Simulation summary

## W (space group Im-3m), Br trapped at a vacancy, Br next to 14 W, including the vacancy's formation, Br taken from Br2 gas
PBEsol on rescaled r2SCAN geometries results
remark: not checked against measurements
heat of solution without zero-point correction: 4.01 eV
solution energy with zero-point vibrational energy (ZPVE) evaluated at the r2SCAN level: 4.01 eV

## rearranged form of bare monoclinic HfO2(001), after replacing 11.4 O per nm² by S, reaction O(surface) + 1/2 S2(g) → S(surface) + 1/2 O2(g), 1.05 nm^2 surface supercell
HSE06//r2SCAN+rVV10 results
remark: not checked against measurements; a rebuilt layer, which a real surface needn't reach
cumulative average reaction energy up to this coverage, starting from zero: 2.03 eV

## antipolar orthorhombic Pbca ZrO₂ with a strontium cation fraction of 3.12% and a compensating oxygen-vacancy concentration of 1.56% of O sites, fully relaxed, single Zr₃₁SrO₆₃ SQS
r2SCAN meta-GGA results
remark: not checked against measurements
min(a_pc, b_pc, c_pc): 5.052 Å
middle pseudocubic lattice parameter: 5.126 Å
longest edge of the pseudocubic cell: 5.283 Å

## reaction Ni(Me-amd)* → Ni(CH3NC(CH3)NCH2)* + H* on Ni(111), Me-amd: N,N'-dimethylacetamidinate
RPBE//rev-vdW-DF2 results
activation barrier relative to the adsorbed reactant: 0.49 eV

## yttrium-doped wurtzite Al₀.₇₅Sc₀.₂₅N (16.7% of cation sites), (0001) film, biaxial strain ε = +2%, one quasi-random cation arrangement in an Al₂₈Sc₁₂Y₈N₄₈ cell
r2SCAN+rVV10 results
theoretical density: 3.721 g/cc
effective polar phonon frequency perpendicular to the c axis: 541 1/cm
effective polar phonon frequency along c: 415 1/cm

## gaseous [In(OMe)3]2
PBE0-D3(BJ) results
molecular dipole moment: 1.63 D
HOMO energy level: -7.44 eV
calculated HOMO–LUMO gap: 5.69 eV
ZPE correction to the electronic energy: 654.5 kJ mol⁻¹
molar entropy under standard conditions of pressure, 298 K: 715 J/(mol K)
calculated harmonic wavenumber of the strongest IR absorption band: 1081 1/cm

## bare Mo(110) surface, MoCl5 adsorbed on a full inhibitor layer of aniline (bound by aniline → C6H6N* + ½ H2; 2.6 per nm²), A = 1.54 nm², P = 10 Pa
transition-state theory on r2SCAN+rVV10 results
remark: not checked against measurements; each molecule is taken to wait as the bound ion; the adsorbed precursor is ionized, so this holds only at about one per cell; with estimated vibrations
lg θ_eq for molecular adsorption at 400 °C, with no reactions considered: 0.0

## amorphous In-Ga-Zn oxide (In:Ga:Zn = 10:1:1), O atom (bonded to 3 In; 2.84 Å from the defect) at an O vacancy holding two H (charge 0; as two H on metals; the missing O was bonded to 3 In and 1 Zn; nearest metals In at 2.1 Å, In at 2.2 Å, Zn at 2.3 Å, In at 3.1 Å and In at 3.2 Å)
HSE06 on r2SCAN geometries results
remark: such values missed their lab check; a learned potential made the glass
C_Q (e²qQ/h) of ¹⁷O: 5.05 MHz

## bare W(110) versus amorphous Si3N4 with 4.3 NH2 and 4.3 NH per nm², initial uptake of methoxo(methyl)bis(methylcyclopentadienyl)hafnium after the inhibitor butanal (100 Pa; a full layer wherever it stays), precursor at 10 Pa
transition-state theory on r2SCAN+rVV10 (no better than guessing on published processes) results
remark: this method missed its lab check on sticking probabilities; first steps on ideal surfaces, not a film's selectivity; one patch of a glass that a learned potential made; the slab has a lower form; this approach missed its lab check on selectivity; uptake on W(110) may be too high
orders of magnitude by which uptake on W(110) is faster than on Si₃N₄ at 150 °C: -11.9
orders of magnitude by which uptake on W(110) is faster than on Si₃N₄ at 250 °C: -9.5
orders of magnitude by which uptake on W(110) is faster than on Si₃N₄ at 350 °C: -7.8

## H-covered Ru(0001) (θ = 1 ML, fcc sites), surface Ru atom (bonded to H and 9 Ru, and to O of the adsorbate; level with the adsorbate-free surface's top heavy atom) beside intact adsorbed O3, coverage 0.99 × 10¹⁴ cm⁻²
PBEsol ΔSCF on r2SCAN+rVV10 geometries results
remark: at best metastable, as a reacted form is lower; a bond of the surface opens
BE(Ru 3d5/2) relative to the Fermi edge with single-line experimental calibration: 280.08 eV
Ru 3d5/2 chemical shift referenced to the substrate's own Ru 3d5/2 line: 0.08 eV

## dissociation of adsorbed Al(C₂H₅)F₂ into Al(C₂H₅)F* and F* on Al-terminated RuAl(100)
harmonic transition-state theory on RPBE//rev-vdW-DF2 results
log10 of the forward rate coefficient in s⁻¹ at 200 °C: 3.3
log10 of the forward rate coefficient in s⁻¹ at 300 °C: 5.1
log10 of the forward rate coefficient in s⁻¹ at 400 °C: 6.3
log₁₀(k_−1/s⁻¹), reverse step, per site with θ = 1 for each reacting adsorbate, T = 300 °C: 10.0
reactive sticking coefficient at 300 °C (log10): 0.0

## gas-phase dissociative ionization e⁻ + SbH2Et → SbH2⁺ + C2H5 + 2 e⁻
ωB97M-V//ωB97X-D3(BJ) results
remark: not checked against measurements
thermochemical threshold at 0 K: 10.88 eV

## aqueous conversion of [Ga(C3H5NO2S)(H2O)3]⁺ (octahedral, singlet, ligand bound by 1 amine N, 1 carboxyl O and 1 thiol S) to [Ga(C3H6NO2S)(OH)(H2O)2]⁺ (trigonal bipyramidal, singlet, ligand bound by 1 carboxyl O and 1 thiol S, protonated at amine N), balanced by liquid water; ligand, in any protonation state: L-cysteinate
LC-ωPBE-D3(BJ)/SMD//B3LYP-D4 with no outer waters results
remark: not checked against measurements
standard Gibbs energy change at 25 °C: 8.4 kJ mol⁻¹

## amorphous InGaZnO4 of low density (5.53 g/cm³), Ga atom (with a share of the trapped electrons; neighbours O at 1.88, 1.93 and 1.95 Å; nearest metal Zn at 2.55 Å; 1.63 Å from the defect) at an O vacancy (charge 0; the missing O was bonded to 1 In, 1 Ga and 2 Zn; nearest metals Ga at 1.6 Å, Zn at 1.8 Å, In at 2.2 Å, Zn at 2.6 Å and Ga at 3.5 Å)
r2SCAN meta-GGA results
remark: such values missed their lab check; a learned potential made the glass
C_Q (e²qQ/h) of ⁷¹Ga: -25.2 MHz
quadrupolar asymmetry: 0.70

## a-Ga-Zn-O (cation ratio Ga:Zn = 1:2), Ga atom (neighbours O at 1.83, 1.86, 1.86 and 1.90 Å; nearest metal Ga at 3.00 Å; 2.71 Å from the defect) at interstitial H (charge 0; as H on metal; nearest metals Zn at 1.7 Å, Ga at 1.9 Å, Ga at 2.7 Å, Zn at 2.9 Å and Ga at 2.9 Å)
HSE06 on r2SCAN geometries results
remark: a learned potential made the glass; the structure isn't a minimum in HSE06; this form is never the stable one in HSE06
s-orbital spin population in the atom's PAW sphere: -0.001 electrons
p-electron spin moment of the atom within its PAW sphere: -0.002 electrons
on-site d spin population (PAW sphere): 0.000 electrons

## LiF(100), reaction Li(OCH3)* → Li vacancy + Li(OCH3)(g) at a top Li atom (originally bonded to 5 F), 1.18 nm² cell
r2SCAN+rVV10 results
remark: not checked against measurements
desorption energy (E_des) of the etch product: 3.89 eV

## pair of neutral In and Re atoms in vacuum, lowest electronic state found, classical scattering, repulsive part of the potential, vs. center-of-mass energy
scalar-relativistic r2SCAN results
remark: not checked against measurements
transport cross-section σ_tr at E = 100 eV: 5.54 Å²
transport cross-section σ_tr at E = 300 eV: 3.57 Å²
transport cross-section σ_tr at E = 1000 eV: 2.06 Å²
transport cross-section σ_tr at E = 3000 eV: 1.17 Å²

## α-cristobalite SiO₂(101) terminated by 4.9 non-geminal single silanol groups per nm², reaction O-MoCl4* + GeH4 → O-MoHCl3* + GeH3Cl (ligand swap with a co-reactant; following O-H* + MoCl5 → O-MoCl4* + HCl; the grafted Mo is bonded to one O of the surface), periodic surface cell, 1.63 nm²
transition-state theory on r2SCAN+rVV10 results
remark: not checked against measurements
log10 of the gas-surface reaction rate in s⁻¹ per free site at a reactant gas pressure of 1 Torr and 100 °C: -6.5
log10 of the gas-surface reaction rate in s⁻¹ per free site at a reactant gas pressure of 1 Torr and 200 °C: -4.7
log10 of the gas-surface reaction rate in s⁻¹ per free site at a reactant gas pressure of 1 Torr and 300 °C: -3.5
log10 of the gas-surface reaction rate in s⁻¹ per free site at a reactant gas pressure of 1 Torr and 400 °C: -2.6
log10 k_ads→TS (k in s⁻¹) at 100 °C: 1.9

## ZnH⁻ formation by electron attachment to gas-phase ZnHF with loss of a neutral fluorine atom
ωB97M-V//ωB97X-D3(BJ) results
remark: not checked against measurements
thermochemical threshold at 0 K: 4.65 eV

## SiGe (F-43m) with B on 3.7% of the Ge sites (8.7×10²⁰ cm⁻³), ordered alloy, periodic array of neutral dopants, at the undoped r2SCAN lattice, no spin-orbit coupling
TASK on r2SCAN geometries results
remark: the same calculation in HSE06 missed its lab check
hole Drude effective mass: 0.304 mₑ
bare plasma frequency ω_p: 1.98 eV

## N-vacancy defect near the interface between SiO₂ and GaN(11̄00), d = 1.8 Å from interface 2 into GaN, NN: 4 Ga
HISS results
remark: one site in one model; the defect moves or rebonds away from this site; a charge may be bound only by the small cell; the same calculation in HSE06 missed its lab check
effective U for charge state +2: 1.07 eV
effective U for charge state +1: 3.97 eV

## amorphous Ga₂O₃, O atom (neighbours Ga at 1.79 Å (which has 4 O), Ga at 1.91 Å (5 O), Ga at 2.19 Å (4 O); 2.47 Å from the defect) at an O vacancy holding one H (charge -1; as H on metal; the missing O was bonded to 3 Ga; nearest metals Ga at 1.7 Å, Ga at 1.9 Å, Ga at 2.2 Å, Ga at 2.7 Å and Ga at 3.2 Å)
LAK on r2SCAN geometries results
remark: such values missed their lab check; a learned potential made the glass; metals trap two of the electrons, and in HSE06 such forms are almost never as stable as charge +1
C_Q (e²qQ/h) of ¹⁷O: 5.21 MHz
quadrupolar asymmetry: 0.67

## gas-phase DEA pathway of Ir(C₂H₄)(CO) with Ir(C₂H₄)⁻ as the ionic fragment and CO as the neutral fragment
B2GP-PLYP-D3(BJ)//ωB97X-D3(BJ) results
remark: not checked against measurements; a ground state's spin is unsure
thermochemical threshold at 0 K: 2.02 eV

## Si₃Ge:C (P-4m2, [C] = 7.5×10²⁰ cm⁻³, 6.25% of Ge sites), neutral dopants arranged periodically in an ordered alloy, fixed undoped r2SCAN cell, without spin-orbit interaction
TASK on r2SCAN geometries results
remark: not checked against measurements
v_doped/v_undoped (conduction band velocity, supercell folding corrected, at the filling level for one electron per dopant): 0.97
fraction of spectral weight remaining in the unfolded conduction band at the one-electron-per-dopant filling level: 90 %
C-derived fraction of the conduction band (CB) at the nominal Fermi level for one electron per impurity: 1.9 %
CB weight on replaced host atom (undoped, at E_F for n = N_dopant): 1.6 %

## monoclinic zirconium oxide, interstitial O, charge -1, spin 1/2, about C1 symmetry, nucleus: Zr with 7 O at 2.06 to 2.29 Å, 3.19 Å from the atom with the most spin
r2SCAN on HSE06 geometries results
remark: this charge is never the stable one
Voronoi atomic spin population ρ: -0.006 electrons

## hexagonal cobalt (space group P6₃/mmc), N bound to a monovacancy, ferromagnetic phase, 5 Co in the first coordination shell of N
RPBE results
N Bader charge: -1.02 e
Bader atomic volume of nitrogen: 8.7 Å³
magnetic moment on the N atom: 0.03 μ_B
change in total magnetic moment relative to the perfect crystal: -3.1 μ_B

## Si(100)-(2×1) with OH-Si-Si-H dimers, all oriented the same way along the row, reaction O-H* + O-SiH2Cl* → (O)2SiH2* + HCl (later ligand exchange; following O-H* + SiH2Cl2 → O-SiH2Cl* + HCl; the grafted Si is bonded to one O of the surface), periodic surface cell, 1.18 nm²
HSE06-D3(BJ)//r2SCAN+rVV10 results
remark: not checked against measurements
net reaction energy to the desorbed, separated products: 0.62 eV
reaction energy with products still adsorbed: 0.32 eV
ΔE_des of the gaseous product: 0.30 eV

## dissociation of adsorbed SiClI into SiCl* and I* on Si-terminated TaSi₂(101̄2)
RPBE//rev-vdW-DF2 results
remark: not checked against measurements; the surface itself rearranges
reaction energy for separately adsorbed reactants and products: -0.72 eV

## YCd3 (space group Cmcm), r2SCAN structure, axes c < a < b
HSE06 hybrid DFT results
G/A (ballistic) across (001): 0.559 ×10¹⁵ S/m²
G/A (ballistic) across (100): 0.402 ×10¹⁵ S/m²
G/A (ballistic) across (010): 0.425 ×10¹⁵ S/m²
G/A (ballistic) across (110): 0.408 ×10¹⁵ S/m²
G/A (ballistic) across (101): 0.524 ×10¹⁵ S/m²
G/A (ballistic) across (011): 0.548 ×10¹⁵ S/m²

## Cl-doped amorphous In-Zn-O (one Cl_O, In:Zn = 1:5), O site, first-shell Zn at 1.94, 1.94, 2.03 and 2.14 Å in the undefected cell
HISS results
remark: a learned potential made the glass; not checked against measurements; one site in one model
incorporation energy of ½Cl₂ into the O vacancy (initial charge 0, final charge +1, Fermi energy at the CBM, negative if exothermic): -2.64 eV
incorporation energy of ½Cl₂ into the O vacancy (initial charge +2, final charge +1, Fermi energy at the CBM, negative if exothermic): -2.24 eV

## coherently strained Co on Rh(100)
RPBE results
remark: the same calculation in r2SCAN+rVV10 missed its lab check on wetting
energy per atom to add ML 1, referenced to strain-free bulk metal (negative if wetting): 0.13 eV
energy change per atom on transferring metal from its unstrained bulk to monolayer 2: 0.04 eV
energy change per atom on transferring metal from its unstrained bulk to monolayer 3: 0.06 eV
Δγ for the first monolayer, bulk-metal reference: 0.28 J/m²
−E_ads per atom for the first monolayer, relative to free atoms (positive = bound): 4.22 eV
E_buried − E_overlayer per film atom, for the first monolayer under the top substrate layer: -0.09 eV

## the reaction Hf(NH2)Cl3* → Hf(NH)Cl3* + H* on Hf/N-terminated HfN(100)
optB88-vdW//rev-vdW-DF2 results
remark: this method puts whole depositions too far uphill; the program warned about an electronic state
reaction energy for separately adsorbed reactants and products: -0.38 eV